Calculated properties

As measured, VO2 (P21/c) has a band gap of 0.7 eV (300 K). We ran r²SCAN+U on vanadium dioxide(M1) in P2_1/c and found that its computed E_gap is 0.50 eV.
When Gd3NCl6 in P-1 is calculated with r²SCAN+rVV10, the mean atomic volume is 24.8 Å^3/atom.
When SnVTi in P-3m1 is calculated with PBE, the E_f is -0.14 eV atom⁻¹.
We ran r2SCAN on Ta8Ir in R-3 and found that its density is 17.34 g/cm^3, its cohesion energy is 8.07 eV atom⁻¹ and its density of states at the Fermi level is 0.81 per eV per atom.
When RuZr6Si2 in I4/m is calculated with r2SCAN, the E_f is -0.63 eV atom⁻¹.
When InCs6As3 in P2_1/m is calculated with PBE, the computed direct gap Eg^dir is 0.57 eV.
We ran r2SCAN on CeGd2Pt2 in R-3 and found that its E_f is -1.02 eV atom⁻¹.
When CuKCl2 in C2/m is calculated with r²SCAN+rVV10, the mean atomic volume is 26.7 Å^3/atom.
We ran r²SCAN+rVV10 on RbAuBr3 in C2/m and found that its density is 5.35 g/cm^3, its energy relative to competing phases is -6 meV per atom and its cohesion energy is 2.78 eV atom⁻¹.
We ran PBE on Cu2BaTe2 in I4/mmm and found that its E_f is -0.68 eV atom⁻¹.
When ScKRb2F6 in P2_1/c is calculated with r2SCAN, the density is 3.36 g/cm^3, the energy relative to competing phases is -15 meV per atom and the cohesion energy is 4.73 eV atom⁻¹.
We ran r²SCAN+U on TiMnF8 in Imm2 (element: Li) and found that its average voltage V_ave on Li uptake is 5.30 V and its Li intercalation capacity is 102 mAh/g.
We ran HSE06+D3 on Nb4O5I10 in C2 and found that its computed E_gap is 1.46 eV.
When rhombohedral cesium germanium bromide in R3m is calculated with vdW-DF-cx, the mean atomic volume is 34.2 Å^3/atom.
Experiment gives VO (face-centred cubic, Fm-3m) a formation enthalpy of -431.8 kJ/mol (298 K). When VO (vanadium monoxide) in P6_3/mmc is calculated with r²SCAN+U, the E_f is -2.10 eV atom⁻¹.
When Pd2CuCl6 in P-1 is calculated with r²SCAN+rVV10, the magnetic moment is 0.00 μB/atom.